DFT results

RaNiIO6 [P312] by DFT-r2SCAN => mass per unit volume 6.17 g/cm³, formation energy ΔE_cp relative to the most competing phases -30 meV atom⁻¹, cohesive energy (E_coh) 3.98 eV per atom
GeNd₅Sb₃ [P6₃/mcm] by DFT-r2SCAN => mass per unit volume 7.41 g/cm³, formation energy ΔE_cp relative to the most competing phases 50 meV atom⁻¹, DOS at E_F 0.57 per eV per atom
OSSn₂ [Pmc2₁] by optB86b-vdW => mass per unit volume 5.21 g/cm³
OsSc₂Si [Fm3̄m] by DFT-PBE => mass per unit volume 7.52 g/cm³, formation energy ΔE_cp relative to the most competing phases 191 meV atom⁻¹, cohesive energy (E_coh) 5.79 eV per atom, DOS at E_F 0.37 per eV per atom
F₃OV₂ [Amm2] by r2SCAN+U => mass per unit volume 4.15 g/cm³
Rb2MnCl5 [Cmcm] by r2SCAN+U+rVV10 => mass per unit volume 2.94 g/cm³, formation energy ΔE_cp relative to the most competing phases 37 meV atom⁻¹
BIrK [P6₃/mmc] by DFT-r2SCAN => mass per unit volume 7.02 g/cm³, cohesive energy (E_coh) 4.82 eV per atom, DOS at E_F 0.19 per eV per atom
KO₃Ru [Pm3̄m] by r2SCAN+rVV10 => mass per unit volume 5.39 g/cm³, cohesive energy (E_coh) 4.65 eV per atom
Fe₂Ni₃Y [Cmmm] by DFT-r2SCAN => mass per unit volume 7.42 g/cm³, formation energy ΔE_cp relative to the most competing phases 30 meV atom⁻¹, cohesive energy (E_coh) 4.78 eV per atom, DOS at E_F 0.69 per eV per atom
LuPtSi [P6̄2m] by DFT-r2SCAN => mass per unit volume 12.75 g/cm³, formation energy ΔE_cp relative to the most competing phases 87 meV atom⁻¹, cohesive energy (E_coh) 6.08 eV per atom, DOS at E_F 0.36 per eV per atom
KSe₂Zr [R3̄m] by r2SCAN+rVV10 => mass per unit volume 4.77 g/cm³, cohesive energy (E_coh) 4.66 eV per atom, DOS at E_F 0.447 per eV per atom
WOsB4 [P-6m2] by DFT-r2SCAN => mass per unit volume 12.50 g/cm³, formation energy ΔE_cp relative to the most competing phases 5 meV atom⁻¹, cohesive energy (E_coh) 7.11 eV per atom, DOS at E_F 0.29 per eV per atom
LiOsO2(OH)2 [Fdd2] by DFT-r2SCAN => mass per unit volume 6.66 g/cm³, formation energy ΔE_cp relative to the most competing phases 4 meV atom⁻¹, cohesive energy (E_coh) 4.55 eV per atom
LiLa2RuO6 [P21/c] by DFT-r2SCAN => mass per unit volume 6.51 g/cm³, cohesive energy (E_coh) 5.99 eV per atom
Li₄MgNiSn₂ [R3m] by DFT-r2SCAN => mass per unit volume 4.44 g/cm³, formation energy ΔE_cp relative to the most competing phases 17 meV atom⁻¹, cohesive energy (E_coh) 2.76 eV per atom, DOS at E_F 0.33 per eV per atom
AgCu₃Na₂O₆ [C2/m] by r2SCAN+rVV10 => mass per unit volume 5.40 g/cm³, formation energy ΔE_cp relative to the most competing phases 12 meV atom⁻¹, cohesive energy (E_coh) 3.87 eV per atom